Computed values

Crystal & Space group & Method & Volume [Å³/atom] \\
\hline
monoclinic Fe3CoB4 & Pm & r²SCAN & 8 \\